Computed values

oxygen vacancy with 2 adjacent Hf replaced by 2 La near the interface between amorphous HfO₂ and amorphous SiO₂, 2.7 Å into the amorphous HfO2 from interface 1; r2SCAN (remark: one site in one model; the glass itself may hold the carrier; includes a wider rearrangement of the stack; the same calculation in HSE06 missed its lab check); E(0/-1) − E_V, with E_V of amorphous HfO₂ 4.09 eV
oxygen vacancy (V_O) close to the interface between amorphous HfO₂ and amorphous Al₂O₃, 3.0 Å into the amorphous HfO2 from interface 1, at a site bonded to 3 Hf; TASK (remark: one site in one model; a metastable level in HSE06; not converged with the cell's size; a lower structure may be missing; the same calculation in HSE06 missed its lab check); E(+2/+1) − E_V, with E_V of amorphous HfO₂ 3.71 eV